Calculated properties

| formula | method | remark | result |
|---|---|---|---|
| a single Cu adatom on Rh(111) | DFT (PBEsol) | the same calculation in r2SCAN+rVV10 missed its lab check on metal adatoms | adsorption energy from the free atom (negative if bound) -3.428 eV |
| decomposition of adsorbed Al(C2H5)F to adsorbed AlF and adsorbed C2H5 on Al/Rh-terminated RhAl(110) | harmonic transition-state theory on rev-vdW-DF2 | this method missed its lab check on barriers | log10 of the forward rate constant in s⁻¹ (200 °C) 6.3; log10 of the forward rate constant in s⁻¹ (300 °C) 7.4; log10 of the forward rate constant in s⁻¹ (400 °C) 8.2; log10 of the backward rate constant in s⁻¹ (300 °C, per site at unit coverages) 8.6 |